{"formula": "SbSeS", "sg": "Cm", "xc": "rVV10", "mean atomic volume [Å3/atom]": 26.6}
{"formula": "Fe3Pd4Co", "sg": "I4/mmm", "xc": "SevenNet-l3i5 (machine-learned potential)", "mean atomic volume [Å3/atom]": 13.8}
{"formula": "Cs2KRbAs6", "sg": "Fmm2", "xc": "HSE06", "mean atomic volume [Å3/atom]": 38.1}
{"formula": "ZnCd3O8", "sg": "R-3", "xc": "MACE-MPA-0 (machine-learned potential)", "mean atomic volume [Å3/atom]": 12.2}
{"formula": "Ba4Mg4Al3Ga", "sg": "I4mm", "xc": "PBEsol", "mean atomic volume [Å3/atom]": 30.7}
{"formula": "Sc2CoAs", "sg": "Amm2", "xc": "PBEsol", "mean atomic volume [Å3/atom]": 16.8}
{"formula": "ScAg5", "sg": "F-43m", "xc": "PET-MAD-S 1.6 (machine-learned potential)", "mean atomic volume [Å3/atom]": 18.8}
{"formula": "La4AlSbSeS", "sg": "P-1", "xc": "PBEsol", "mean atomic volume [Å3/atom]": 29.1}